cubic Si (silicon) (space group Fd-3m), Pd_i at the Lomer dislocation, Burgers vector 1/2⟨110⟩, line along ⟨110⟩, glide plane (001), core structure: 5/7 ring, one defect per 15.4 Å of line by DFT-r2SCAN (remark: the crystal between the cell's cores is strongly sheared) => shortest interatomic distance from Pd in the bulk crystal (charge state 0) 2.46 Å, q_Löwdin(Pd), bulk, defect charge 0 0.43 e, defect-induced volume change upon relaxation in the bulk, charge 0 7.8 Å3
cubic Mo (molybdenum) (space group Im-3m), Pd substituting for Mo at a ⟨100⟩ edge dislocation, ⟨100⟩(011) slip system, dislocation line along ⟨011⟩, one defect every 8.9 Å along the dislocation by DFT-PBEsol => Pd nearest-neighbour distance in bulk 2.76 Å, Löwdin charge of Pd in the bulk 0.27 e